Computed values

SnGeO4 in I41md, (110) surface, 9.4 Å film
functional: GGA-PBEsol
ionization energy: 8.01 eV

HfNbZr4Ti2Si8 in Pm
functional: LDA
remark: doubtful: it includes the strain energy of another functional's geometry
energy of mixing from HfZr2TiSi4 and NbZr2TiSi4 in the Pm structure: -4.593 meV/atom

Hf3ZrSe8 in P2/m
functional: HSE06@PBE
calculated widest gap near the Fermi level: 1.205 eV
calculated gap between filled and empty levels: 1.205 eV

AlN in Fm-3m, O at the N position, 1 of 16 replaced
functional: GGA-PBEsol
lattice constant a: 4.076 Å
mean distance from the doped site to its 6 nearest neighbours: 2.095 Å
change in volume per atom: 2.007 %

CsTl3Sn2Cl12 in P-4m2
functional: HSEsol
remark: doubtful: it includes the strain energy of another functional's geometry
energy of mixing from Tl2SnCl6 and Cs2SnCl6 in the Fm-3m structure: 2.669 meV/atom

pyrite-type CoTe2 (110), 6.7 Å thin film
functional: GGA-PBE
density of states within about 0.2 eV of the Fermi level: 0.851 states/eV per atom

Ca4P2O in I4/mmm, Cl substituting for O, 1 in 5
functional: GGA-PBE
substitution energy: 5.00 eV

CuH2 (100) in P42/mnm, 10.4 Å thin film
functional: LDA
work function: 5.32 eV

In2GaAl2P5 in Cm, neutral P vacancy (next to 2 Al and 2 Ga), 30-atom cell
functional: GGA-PBE
calculated widest gap near the Fermi level: 0.561 eV
calculated gap between filled and empty levels: 0.000 eV

FeNiB in Fmmm
functional: GGA-PBEsol
net moment: 0.60 μB/atom

In3AsSb2 (11-20) in P3m1, 4.5 Å thin film
functional: GGA-PBE
remark: doubtful: it includes the strain energy of another functional's geometry
surface energy: 0.28 J/m2

CuAlTe2 in I-42d
functional: CHGNet 0.3.0 (machine-learned potential)
volume: 28.0 Å³/atom

AlWRu (11-20) in P3m1, 7.1 Å thin film
functional: r²SCAN
work function: 4.26 eV

bcc Fe in Im-3m, (001) surface, 9.8 Å film
functional: GGA-PBEsol
net moment: 2.43 μB/atom

NbW2SiGe5 in Cm
functional: GGA-PBEsol
density of states within about 0.2 eV of the Fermi level: 0.315 states/eV per atom

HfW in Cmmm, (100) surface, 8.3 Å film
functional: GGA-PBE
work function: 3.63 eV